Calculated properties

CaSi in #63, Ca excess of 0.2 at.%; RPBE + transition-state theory with r²SCAN vibrations (remark: the same calculation in r2SCAN missed its lab check on diffusion in compounds; a lower path may exist); -d ln D/d(1/kBT) at 300 °C, D being the net-transport (not tracer) diffusivity of Si along b: 2.43 eV; lg D of Si parallel to b at 100 °C, mass-transport diffusivity rather than tracer diffusivity, D in cm² s⁻¹: -38.6; lg D of Si parallel to b at 300 °C, mass-transport diffusivity rather than tracer diffusivity, D in cm² s⁻¹: -27.1; lg D of Si parallel to b at 400 °C, mass-transport diffusivity rather than tracer diffusivity, D in cm² s⁻¹: -23.9